Calculated properties

DFT-r2SCAN run on EuSrH₂Cl₂ (P4mm) finished: effective mass of electrons = 0.62 m₀